Calculated properties

gaseous AlMe3(SMe2)⁺, doublet, cation of: (dimethyl sulfide)trimethylaluminium; ωB97X-D3(BJ); widest C–Al–S angle: 109 deg